Computed values

Formula	Symmetry	Method	Result
C12H24Br2CaN6O7	C2, monoclinic	r²SCAN+rVV10	Bader partial charge averaged over Ca sites 1.68 e; Bader partial charge averaged over C sites 0.67 e; Bader partial charge averaged over O sites -1.27 e; Bader partial charge averaged over N sites -1.27 e; Bader partial charge averaged over H sites 0.34 e; Bader partial charge averaged over Br sites -0.73 e
LaGa3(BO3)4	R32, rhombohedral	DFT (r2SCAN)	E_hull 12 meV per atom; cohesive energy 6.15 eV per atom; theoretical density 4.89 g cm⁻³
SrGa2Sb2	R-3m, rhombohedral	r²SCAN+rVV10	Ga–Ga nearest-neighbor distance 2.43 angstrom; shortest Ga–Sb distance 2.71 angstrom; shortest Sr–Sb distance 3.34 angstrom
KZrS2	R-3m	DFT (r2SCAN)	DOS at EF 0.41 per eV per atom
Mg6In5Sn	Cmmm, orthorhombic	DFT (r2SCAN)	calculated Eg 0.0 eV
Cs3RbK4I8	R-3m, rhombohedral	r²SCAN+rVV10	occupation n_5p per Cs atom 6.0; DOS-weighted average of E − E_VBM over occupied Cs 5p states -6.89 eV; occupation n_4p per Rb atom 6.0; DOS-weighted average of E − E_VBM over occupied Rb 4p states -9.58 eV; occupation n_3p per K atom 6.0; DOS-weighted average of E − E_VBM over occupied K 3p states -12.24 eV
Ba2CeGaS5	Cmc2_1, orthorhombic	r²SCAN+rVV10	formation energy -2.0 eV per atom
Sc5Au2Ga2	Cmce, orthorhombic	DFT (r2SCAN)	Bader partial charge averaged over Sc sites 1.55 e; Bader partial charge averaged over Au sites -1.99 e; Bader partial charge averaged over Ga sites -1.88 e
Mg6ZnBi	Amm2, orthorhombic	DFT (r2SCAN)	L* value 93; a* value -1; b* 0.00; CIE 1976 a,b chroma 1
Ca8PdZn2	C2/m, monoclinic	DFT (r2SCAN)	occupation n_4d per Pd atom 9.7; band center ε_4d − EF of occupied Pd states -2.84 eV; occupation n_3d per Zn atom 10; band center ε_3d − EF of occupied Zn states -7.04 eV
Rb2AlBS4	Fddd, orthorhombic	r²SCAN+rVV10	magnitude of the Al quadrupole coupling constant 2.99 MHz; maximum aluminum nuclear quadrupole resonance (NQR) frequency 0.885 MHz; boron electric field gradient (Vzz) 0.127 ×10²¹ V/m²; (Vxx − Vyy)/Vzz at the B site 0.29; magnitude of the B quadrupole coupling constant 0.124 MHz; maximum boron nuclear quadrupole resonance (NQR) frequency 0.063 MHz
NaBaPtH3	P63/mmc	DFT (r2SCAN)	hole effective mass in the ab plane 0.75 m_0; hole mass parallel to the c-axis 1.4 m_0
Dy9Sb5O5	P4/n	DFT (r2SCAN)	unscreened free-electron (Drude) plasma energy 2.34 eV; minimum unscreened ħω_p over polarizations 1.08 eV; lowest plasmon excitation energy 1.09 eV; width of the transparency window above the plasmon 0.00 eV; solar absorptance of an opaque sample 66 %; daylight transmittance of a 10 nm film 46 %
ZrNiSi2	Immm, orthorhombic	DFT (r2SCAN)	atomic volume 15 A^3/atom
YPtSn3	I4mm	DFT (r2SCAN)	occupation n_5p per Sn atom 2.7; band center ε_5p − EF of occupied Sn states -3.74 eV
K2CeSnSe4	P2/m, monoclinic	r²SCAN+rVV10	E_hull 43 meV per atom; cohesive energy 3.98 eV per atom; theoretical density 4.53 g cm⁻³; ΔEf with SOC -1.425 eV per atom